Calculated properties

| compound | system | method | remark | result |
|---|---|---|---|---|
| SiOCH model surface of methylated a-SiO2 (2.8 Si-CH3/nm², 1.4 OH/nm²) | reaction O-[C4H12NSi]* + Ru(EtCp)2 → O-Ru(EtCp)* + [C4H12NSi]EtCp (Ru(EtCp)2 = bis(ethylcyclopentadienyl)ruthenium) at a full inhibitor layer of bis(dimethylamino)dimethylsilane (bound by SiMe2(NMe2)2 + H* → SiC4H12N* + C2H7N; 0.7 per nm²), supercell area 1.45 nm², p_gas = 10 Pa | transition-state theory on rev-vdW-DF2//r2SCAN+rVV10 | not checked against measurements; a higher saddle may lie on the way; from a constrained structure, not a true saddle; one patch of a glass that a learned potential made; the slab may have a lower form; with estimated vibrations | log10 of the net rate per site in s⁻¹ at 150 °C, ignoring competing reactions -38.5; log10 of the net rate per site in s⁻¹ at 250 °C, ignoring competing reactions -31.4; log10 of the net rate per site in s⁻¹ at 350 °C, ignoring competing reactions -26.5 |
| amorphous InGaZnO4 of low density (5.53 g/cm³) | O atom (bonded to 1 In, 1 Ga and 2 Zn; 3.14 Å from the defect) at an O vacancy holding one H (charge -1; as H on metal; the missing O was bonded to 2 In and 1 Zn; nearest metals Zn at 1.7 Å, In at 1.7 Å, In at 2.3 Å, Zn at 3.2 Å and In at 3.3 Å) | r²SCAN | such values missed their lab check; a learned potential made the glass; metals trap two of the electrons, and in HSE06 such forms are almost never as stable as charge +1; the sign means little, as η is near 1 | ¹⁷O quadrupolar coupling constant C_Q 4.16 MHz; EFG asymmetry parameter η 0.91 |